First-principles data

compound, system, method, remark, molecular ΔE_ads (negative for binding) [eV]
a-SiO2 with an OH site density of 4.1 sites/nm², "bis(acetylacetonato)dicarbonylruthenium adsorbed on a full inhibitor layer of (dimethylamino)trimethylsilane (bound by SiMe3(NMe2) + H* → SiC3H9* + C2H7N; 2.8 per nm²), 1.45 nm² supercell", HSE06-D3(BJ)//r²SCAN+rVV10, not checked against measurements; one patch of a glass that a learned potential made; the slab has a lower form, -0.90
amorphous Al2O3 with 7.2 OH per nm², "MoO2Cl2 adsorbed on a full inhibitor layer of ethanethiol (bound by EtSH + OH* → C2H5S* + H2O; 4.5 per nm²), 1.11 nm² cell", HSE06-D3(BJ)//r²SCAN+rVV10, not checked against measurements; one patch of a glass that a learned potential made; the slab has a lower form, -1.14
bare Mo(110), "MoO2Cl2 adsorbed on a full inhibitor layer of 1-hexyne (bound by BuCCH → C6H9* + ½ H2; 5.9 per nm²), 1.54 nm² cell", optB88-vdW//r²SCAN+rVV10, not checked against measurements, -0.54
"TiN (100), bare", "dicarbonyl(methylcyclopentadienyl)(nitrosyl)molybdenum adsorbed on a full inhibitor layer of acetic acid (bound by AcOH → C2H3O2* + ½ H2; 5.6 per nm²), 1.78 nm² supercell", rev-vdW-DF2//r²SCAN+rVV10, not checked against measurements; its electronic state is in doubt, -0.40
amorphous Si3N4 with surface densities of 4.3 NH2 and 4.3 NH per nm², "MoO2Cl2 adsorbed on a full inhibitor layer of acetic acid (bound by AcOH + NH2* → C2H3O2* + NH3; 4.3 per nm²), less one molecule per cell,, 1.16 nm² supercell", HSE06-D3(BJ)//r²SCAN+rVV10, not checked against measurements; one patch of a glass that a learned potential made; the slab has a lower form, -1.41
a-HfO2 with an OH site density of 6.7 sites/nm², "1,2-ethanedithiol adsorbed, 1.19 nm² supercell", rev-vdW-DF2//r²SCAN+rVV10, not checked against measurements; one patch of a glass that a learned potential made, -1.08
clean tungsten (110) surface, "bis(ethylcyclopentadienyl)ruthenium adsorbed, 1.13 nm² supercell", RPBE//r²SCAN+rVV10, not checked against measurements; crowded by its periodic images; the adsorbed molecule has a nearly broken bond, -0.86
clean ruthenium (0001) surface, "(cyclopentadienyl)trimethoxohafnium adsorbed on a full inhibitor layer of acetic acid (bound by AcOH → C2H3O2* + ½ H2; 7.6 per nm²), less one molecule per cell,, 1.57 nm² supercell", rev-vdW-DF2//r²SCAN+rVV10, not checked against measurements, -0.64
"Si(100)-(2×1), with one H on each dimer atom", "MoO2Cl2 adsorbed on a full inhibitor layer of butylphosphonic acid (bound by BuPO3H2 + H* → PC4H10O3* + H2; 5.1 per nm²), less one molecule per cell,, 1.18 nm² cell", optB88-vdW//r²SCAN+rVV10, not checked against measurements; includes a rearrangement of the surface, -0.98
clean copper (111) surface, "RuO4 adsorbed on a full inhibitor layer of 1,2,4-triazole (bound by triazole → C2H2N3* + ½ H2; 5.4 per nm²), less one molecule per cell,, 1.48 nm² supercell", optB88-vdW//r²SCAN+rVV10, "not checked against measurements; the inhibitors move aside, over an unknown barrier", -2.47
"AlN(0001), with NH2 on three in four of the top Al atoms and NH3 on the rest", "bis(cyclopentadienyl)dihydridomolybdenum adsorbed, 1.00 nm² cell", HSE06-D3(BJ)//r²SCAN+rVV10, not checked against measurements; the polar slab has an unscreened field, -0.74
"hydroxylated (-111) surface of monoclinic ZrO2, with 4.5 bridging OH groups per nm²", "MoCl5 adsorbed on a full inhibitor layer of acetylacetone (enol) (bound by Hacac + OH* → C5H7O2* + H2O; 3.0 per nm²), 1.33 nm² supercell", HSE06-D3(BJ)//r²SCAN+rVV10, "not checked against measurements; includes a rearrangement of the surface; the adsorbed precursor is ionized, so this holds only at about one per cell", -0.69
a-Ta2O5 with an OH site density of 4.7 sites/nm², "H2 adsorbed on a full inhibitor layer of aniline (bound by aniline + OH* → C6H6N* + H2O; 3.9 per nm²), 1.27 nm² supercell", r²SCAN+rVV10, this method missed its lab check on layers' densities and losses; one patch of a glass that a learned potential made; the slab has a lower form, -0.08
"Cu2O(100) surface bearing 5.6 bridging OH groups per nm², representing the native oxide of copper", "tetrakis(dimethylamido)titanium adsorbed, 1.43 nm² supercell", r²SCAN+rVV10, not checked against measurements, -1.15
bare C54-TiSi2(001), "MoCl5 adsorbed on a full inhibitor layer of acetylacetone (enol) (bound by Hacac → C5H7O2* + H*; 2.6 per nm²), 1.57 nm² cell", r²SCAN+rVV10, "not checked against measurements; the adsorbed precursor is ionized, so this holds only at about one per cell; the slab has a lower form", -2.25